Calculated properties

With r²SCAN, we obtain for an extra Ti atom in amorphous Si4O5N2 (charge +3, mean over cells' lowest sites) (remark: this method missed its lab check; a learned potential made the glass) a distance from Ti to its nearest atom of 1.90 Å. Calculations on N on O's site with added F near the interface of amorphous SiO2 on amorphous InGaZnO4 (6.5 Å into the amorphous InGaZnO4 from interface 1) with HISS (remark: one site in one model; a metastable level in HSE06; its depth differs with its charge; the same calculation in HSE06 missed its lab check) yield a transition level above valence band of amorphous InGaZnO4 (-1/-2) of 2.25 eV. With r²SCAN+rVV10, we obtain for a gain peak (mostly the O-H stretch of hydrogen-bonded OH bonded to Si; the lower in wavenumber of 2 such) in the infrared difference spectrum (after less before, reacting groups only, field normal to the surface, 20 cm-1 line width) of the step O-H* + Mo(NMe2)4 → O-Mo(NMe2)3* + HNMe2 on (101) surface of α-cristobalite SiO2 with 4.9 Q³ silanols/nm² (simulation cell of 1.6 nm²) (remark: not checked against measurements; the product may have lower forms) an infrared intensity gained (per cell, as that of one line of the same height) of 460 km/mol. Calculations on a Zn atom (with a share of the trapped electrons; neighbours O at 1.99, 2.02 and 2.26 Å; nearest metal Ga at 2.41 Å; 2.09 Å from the defect) at an O vacancy (charge 0; the missing O was bonded to 2 Ga and 2 Zn; nearest metals Zn at 2.1 Å, Ga at 2.2 Å, Ga at 2.2 Å, Zn at 2.3 Å and Ga at 3.5 Å) in amorphous gallium-zinc oxide (2:1 Ga:Zn) with r²SCAN (remark: not checked against measurements; a learned potential made the glass; with the core hole its sign may differ) yield an initial-state Zn 1s binding-energy shift (relative to its element's mean in the defect-free film) of 0.70 eV and an initial-state Zn 1s binding-energy shift (relative to the same atom without the defect) of 0.50 eV. With r²SCAN with semicore states, we obtain for a Ga atom (bonded to 5 O at 1.85 to 1.99 Å) in amorphous gallium-zinc oxide (5:1 Ga:Zn) (no defects, quench #7) (remark: such values missed their lab check; a learned potential made the glass) a quadrupole coupling C_Q of ⁷¹Ga of 11.4 MHz. Calculations on an O atom (in C5CrO5; bonded to C; O-C 1.15 Å) of the adsorbed product of the step Cr(CO)6 → Cr(CO)5* + CO on hydroxylated m-HfO2(-111) slab with 2.3 singly coordinated and 2.3 bridge-bonded OH groups per nm² of surface (at a coverage of 0.76/nm²) with r²SCAN on r²SCAN+rVV10 geometries (remark: the product may have lower forms; less sure, as electrons probably drifted into a level that the hole pulls down) yield a Bader charge of O (with the core hole, counting its charge) of -0.68 e and an adsorbate's gain of Bader electrons with the core hole (which overstates the charge transfer) of 0.15. With RPBE//rev-vdW-DF2, we obtain for 1,3-CHD on Ru(0001) with 7.9 preadsorbed CO per nm² (1.02 nm² cell, chd: 1,3-cyclohexadiene) (remark: the same calculation in rev-vdW-DF2 missed its lab check on clean surfaces) an adsorption energy (negative if bound) of 1.46 eV and a change in adsorption energy from the clean surface (positive if weaker) of 2.18 eV. With TASK, we obtain for an H interstitial defect near the Al2SiO5–GaN(0001) interface (5.0 Å into amorphous Al2SiO5 from interface 1, Ga face (0001) of GaN against Al2SiO5, bonded to 1 O at charge +1 and to 1 Si at charge -1) (remark: one site in one model; shallow levels aren't counted) a stable charge with the Fermi level at the VBM of GaN of 1 e and a stable charge with the Fermi level at the CBM of GaN of -1 e. Calculations on layered hexagonal (held flat) AlN with Zn on 16.7% of the cation sites and Hf on 16.7% of the cation sites (clamped to the wurtzite phase's (0001) plane at +3% biaxial strain, one quasi-random Al32Zn8Hf8N48 cell) with LDA (remark: the same calculation in HSE06 missed its lab check) yield a calculated band gap (counting any defect levels) of 0.64 eV. With HSE06, we obtain for the tin-zinc pair (Sn_Ga–Zn_Ga) in beta-Ga2O3 (charge +1, spin 1/2, on the Ga site with 4 O at a mean 1.84 Å and the Ga site with 6 O at a mean 2.00 Å, about Cs symmetry, nucleus: Ga with 6 O at 1.92 to 2.08 Å, 2.05 Å from the atom with the most spin, mean of 2 alike) a quadrupole coupling eQVzz/h of ⁶⁹Ga of 14.3 MHz, a field-gradient asymmetry η of 0.56, a net spin on the atom (in its Voronoi cell) of -0.006 electrons, a net s spin on the atom (in its PAW sphere) of -0.003 electrons, a net p spin on the atom (in its PAW sphere) of -0.006 electrons and a net d spin on the atom (in its PAW sphere) of -0.001 electrons. Calculations on gaseous InCl2(dmae) (name: dichloro(2-dimethylaminoethoxo)indium) with G0W0@ωB97X-D3(BJ)//ωB97X-D3(BJ) (remark: not checked against measurements) yield a binding energy of occupied level 2 (counted from the highest, with levels of like energy grouped) of 10.3 eV, a binding energy of occupied level 3 (counted from the highest, with levels of like energy grouped) of 11.0 eV, a binding energy of occupied level 4 (counted from the highest, with levels of like energy grouped) of 11.1 eV, a binding energy of occupied level 5 (counted from the highest, with levels of like energy grouped) of 11.4 eV, a binding energy of occupied level 6 (counted from the highest, with levels of like energy grouped) of 11.7 eV and a binding energy of occupied level 7 (counted from the highest, with levels of like energy grouped) of 12.1 eV. Calculations on the aqueous half-reaction [Cu(C5H10NO2S)(H2O)3]⁺ + e⁻ ⇌ [Cu(C5H10NO2S)(H2O)2] + H2O (ligand, in any protonation state: L-methioninate) with ωB97M-V/SMD//B3LYP-D4 with 12 explicit outer waters (remark: the method's mean absolute error on like measurements is 0.19 V) yield a standard reduction potential vs SHE of 0.03 V.